r²SCAN predicts that Sb dissolved in titanium [P63/mmc] (remark: this method missed its lab check on differences between solutes) has an equilibrium activation energy for diffusion by the vacancy mechanism, relative to its most stable site of 2.79 eV.